transition-state theory on r2SCAN+rVV10 gives the reaction O-In(acac)2* + H2O → O-In(OH)(acac)* + Hacac (co-reactant's ligand exchange; following O-H* + In(acac)3 → O-In(acac)2* + Hacac; the grafted In is bonded to one O and one OH of the surface) on OH-terminated α-cristobalite SiO$_{2}$(101) with 4.9 OH nm⁻² as single silanols (computational cell spanning 1.63 nm^2) (remark: this method missed its lab check on barriers; a higher saddle may lie on the way; a lower path may exist; the products lie above the transition state) a log10 of the pseudo-first-order rate constant (s⁻¹) for reaction of a free site with the gas at 1 Torr and 200 °C of 1.0, a log10 of the pseudo-first-order rate constant (s⁻¹) for reaction of a free site with the gas at 1 Torr and 300 °C of 1.0, a log10 of the pseudo-first-order rate constant (s⁻¹) for reaction of a free site with the gas at 1 Torr and 400 °C of 1.1, a common logarithm of the rate coefficient in s⁻¹ for reaction from the adsorbed state at T = 100 °C of 0.3, a common logarithm of the rate coefficient in s⁻¹ for reaction from the adsorbed state at T = 200 °C of 2.9 and a common logarithm of the rate coefficient in s⁻¹ for reaction from the adsorbed state at T = 300 °C of 4.6.